First-principles data

ScPd2In2 (P-3m1) was studied in PBEsol, where its density of states within about 0.2 eV of the Fermi energy equals 0.354 states/eV per atom.
Within PBEsol, Ir4BiAs3S4 (No. 146) is found to have a polycrystalline longitudinal elastic wave velocity v_l of 5.362 km s⁻¹, an isotropic aggregate V_S of 3.089 km s⁻¹ and a θ_D from elastic constants of 398.1 K.
A (111) film of YbPb3 (about 8 Å thick, with Pd for the outermost Pb) was studied in HISS, where its calculated band gap equals 0.00 eV.
A neutral gallium vacancy defect (Vac_Ga) (site 1 of 4) in Ga4N3As (No. 31) (32-atom cell) was studied in LDA, where its density of states within about 0.4 eV of the Fermi energy equals 0.235 states/eV per atom.
A silicon substitutional on bismuth (Si_Bi) (3-fold site) in HP-bismuth sesquioxide (1 in 16) was studied in HSE06 (remark: doubtful), where its calculated width of the largest electronic gap close to E_F equals 2.376 eV, its net spin magnetization integrated over the cell equals 0.500 μ_B and its highest spin magnetic moment among all atomic sites equals 0.045 μ_B. When undoped Bi2O3 (phase not stated) is measured, the band gap is 2.8 eV (300 K, direct).
A neutral scandium vacancy defect (Vac_Sc) (site 2 of 2) in LiSc2BiO6 (No. 146) (40-atom cell) was studied in PBEsol, where its net spin magnetization integrated over the cell equals 3 μ_B and its highest spin magnetic moment among all atomic sites equals 0.544 μ_B.
A tin substitutional on phosphorus (Sn_P) (next to 4 Ga) in Ga2Al4N3P3 (No. 156) (1 in 12) was studied in r²SCAN+rVV10 (remark: doubtful), where its energy of substitution equals 2.77 eV.
Within r2SCAN, Y6Zn3Si2Ge (No. 12) is found to have an average distance from Si to its 8 nearest neighbors of 3.060 Å and an average distance from Ge to its 8 nearest neighbors of 3.071 Å.
Within PBEsol, a (10-11)-oriented film of LaCu2P2 (about 12 Å thick (on the ordered crystal's own axes), with Hf for the outermost La) is found to have a work function Φ of 4.97 eV.
Within r2SCAN, a potassium substitutional on strontium (K_Sr) in SrRuRhP2 (No. 119) (1 in 5) is found to have an energy of substitution of 1.18 eV.
Rh2Sn(110) surface (No. 62) (5.0 Å film) was studied in r2SCAN, where its average nearest-neighbor distance equals 2.610 Å, its vertical distance between the film's topmost and bottommost nuclei equals 3.867 Å and its minimum nearest-neighbour distance equals 2.585 Å.
Within r2SCAN, Cr substituting for V in CaV2O6 (C2/m) (16.7% Cr) is found to have a length of lattice vector a of 10.18 Å, a cell parameter along the b axis of 3.652 Å, a lattice parameter c of 7.063 Å, a ⟨d_NN⟩ (dopant site, 5-fold coordination) of 1.796 Å and a relative change in volume per atom of 0.002 %.
Within optB88-vdW, V5Mo (No. 12) is found to have a density of states within about 0.2 eV of the Fermi energy of 1.470 states/eV per atom.
Within r2SCAN, ordered CoSi0.75Ge0.25 (No. 8) is found to have an average distance from Ge to its 6 nearest neighbors of 2.409 Å and an average distance from Si to its 6 nearest neighbors of 2.328 Å.
A neutral interstitial neon atom (Ne_i) in ScAsO3 (No. 160) (35-atom cell, from the pure elements) was studied in r2SCAN, where its formation energy E_f equals 0.74 eV.
Sc3Fe2Cu (No. 123) was studied in v2-sregTM (remark: doubtful: the average over energy may be far from the value at the Fermi level itself, and can even change the other way), where its density of states within about 0.4 eV of the Fermi energy equals 0.858 states/eV per atom.